r²SCAN run on Nb3VAu4 (I4/mmm) finished: volume = 17 Å³/atom
r2SCAN+D3(BJ) run on Li3Ga3SSe5 (Cm) finished: calculated band gap = 0.0 eV
SOGGA run on CdHgZn2Te4 (P-42m) finished: volume = 31 Å³/atom
TM run on ScLaSi2 (Amm2) finished: density of states within about 0.2 eV of the Fermi level = 0.760 states/eV per atom, mean Fermi velocity = 2.653 10⁵ m/s
BEEF-vdW run on Cu2SnS3 (Imm2), at 6 GPa finished: density of states within about 0.2 eV of the Fermi level = 0.049 states/eV per atom
PET-OMat-S (machine-learned potential) run on CaNi4GeP2 (P4/mmm) (remark: without LO-TO splitting) finished: highest zone-center phonon = 339 cm-1
PBEsol+D3(BJ) run on BaLaAuO4 (I4mm) finished: calculated band gap = 0.0 eV
rSCAN run on LaAlSeS (Pm) finished: volume = 24 Å³/atom
Stillinger-Weber (force field) run on Zn4SSeTe2 (P3m1) finished: bulk modulus = 86 GPa
MACE-MPA-0 (machine-learned potential) run on Ta3CuZn2 (P4/mmm) finished: lowest optical phonon at the zone centre (negative if imaginary) = 66.80 cm⁻¹
PET-OMAD-S (machine-learned potential) run on orthorhombic PbCl2 finished: shear modulus (Hill average) = 9.42 GPa, Young's modulus (Hill average) = 25.13 GPa, Poisson's ratio (Hill average) = 0.334, longitudinal speed of sound in a polycrystal = 2.511 km/s, transverse speed of sound in a polycrystal = 1.252 km/s, elastic Debye temperature = 141.9 K [measured: shear modulus = 10.24 GPa (orthorhombic, 298 K, Hill average of single-crystal constants, Brillouin scattering elastic constants), Poisson's ratio = 0.342 (orthorhombic, 298 K, Hill average of single-crystal constants, Brillouin scattering elastic constants), longitudinal speed of sound = 2.698 km/s (orthorhombic, single crystal, 298 K, isotropic Hill average from single-crystal elastic constants, Brillouin scattering), transverse speed of sound = 1.323 km/s (orthorhombic, 298 K, isotropic Hill average from single-crystal constants, Brillouin scattering elastic constants), Debye temperature = 148.7 K (orthorhombic, 298 K, from elastic constants, from Hill average velocities, Brillouin scattering elastic constants)]
HSE06 run on HfW2O8 (C2/m) finished: calculated band gap = 5.1 eV